Computed values

Q: What does r²SCAN with HSE06 band edges give for NiBi2 on O-terminated diamond(001) (remark: this method failed its lab check)?
A: The n-type SBH is 3.07 eV and the p-type SBH is 2.23 eV.